Calculated properties

interstitial O near the interface of amorphous Al2O3 on amorphous InGa3Zn2O8, 0.9 Å into the amorphous InGa3Zn2O8 from interface 2, bonded to 1 Al + 1 Ga + 1 O at charge +2, bonded to 1 Ga + 1 In + 1 Zn at charge -2 by HSE (remark: one site in one model; a metastable level; includes a wider rearrangement of the stack; the defect moves or rebonds away from this site; not converged with the cell's size; its depth differs with its charge; this method missed its lab check; includes rebonding) → E − E_V of amorphous InGa3Zn2O8 for the vertical -1 → -2 transition 3.09 eV, ionic relaxation energy in charge state -2 after a vertical transition from charge state -1 1.97 eV, ΔQ (-1/-2) 6.6 amu^½ Å
vacant O site near the boundary between non-crystalline HfO2 and non-crystalline InGa3Zn2O8, 1.7 Å from interface 2 in a-InGa3Zn2O8, coordinated by 2 Ga, 1 In and 1 Zn by HSE (remark: one site in one model; a metastable level; the glass itself may hold the carrier; includes a wider rearrangement of the stack; not converged with the cell's size; this method missed its lab check; includes rebonding) → E − E_V of amorphous InGa3Zn2O8 for the vertical 0 → +1 transition 0.35 eV, ionic relaxation energy in charge state +1 after a vertical transition from charge state 0 1.92 eV, ΔQ (+1/0) 25.5 amu^½ Å